Simulation summary

Calculations on interstitial Sn in amorphous Ta3N5 (EF at midgap) with DD-PBE0 on r²SCAN geometries (remark: not checked against measurements; a learned potential made the glass) yield a most stable charge state of 4 e.
With DFT (r2SCAN), we obtain for a Zn atom (with a share of the trapped electrons; neighbours O at 2.01, 2.08 and 2.15 Å; nearest metal In at 2.61 Å; 5.16 Å from the defect) at interstitial H (charge -1; as a hydroxyl; nearest metals Zn at 2.3 Å, Zn at 2.5 Å, Zn at 2.5 Å, Zn at 2.5 Å and In at 2.8 Å) in amorphous In-Zn-O with In:Zn = 1:5 (remark: not checked against measurements; a learned potential made the glass; it may ionize in a larger cell; metals trap two of the electrons, and in HSE06 such forms are almost never as stable as charge +1; includes a lasting rearrangement of the glass; without the cell's charged background, about 0.2 eV higher per unit of positive charge; with the core hole its sign may differ) an initial-state contribution to the Zn 1s binding energy shift from the average over Zn atoms in the defect-free film of 0.90 eV and an initial-state contribution to the Zn 1s binding energy shift, referenced to the same atom with no defect present of 0.58 eV.
Calculations on the Ta interstitial (Ta(i)) in cubic scandium oxide with DD-RSH-CAM (remark: a lower state may be missing; spin-orbit coupling matters here, and is left out; less sure for a partly filled d or f shell; a charge may not be stable; the host's gap may be too wide; this method missed its lab check) yield an E(4+/3+) - E_VBM of 4.15 eV, an E_CBM - E(4+/3+) of 3.13 eV, an E(3+/2+) - E_VBM of 4.33 eV and an E_CBM - E(3+/2+) of 2.94 eV.
With r²SCAN+rVV10, we obtain for a C atom (in C5HF6O2; bonded to H and 2 C) of reacted hexafluoroacetylacetone (enol) (split into C5HF6O2 (on Hf) and H (on O)) on aminated monoclinic HfO2(001) slab with 3.8 NH2 and 3.8 OH per nm², both in bridge sites (adsorbate coverage of 0.95 per nm²) (remark: the surface is metastable, as it has a lower form; other products may be lower) a carbon–hydrogen bond length of 1.08 Å, a shortest C–C bond length of 1.39 Å, a maximum bond distance r_max(C–C) of 1.41 Å and a vertical offset Δz from the highest non-H atom of the pre-adsorption surface of 3.2 Å.